Ti(OiPr)4 adsorbed on hydroxylated bixbyite Y2O3(111), with 3.1 bridging OH per nm², molecularly adsorbed at 0.52 per nm²
functional: RPBE-D3//r²SCAN+rVV10
remark: not checked against measurements
adsorption energy, negative when adsorption is favourable: -2.50 eV

fcc Cu Σ7(111) twist GB with a solute Mn atom, areal solute density 1/1.16 nm⁻²
functional: PBEsol
remark: only its sign in r2SCAN was checked against measurements
solute-induced change in the work of separation per solute atom in the Rice-Wang model, lowest-energy site on either fracture surface (negative = embrittling): 0.08 eV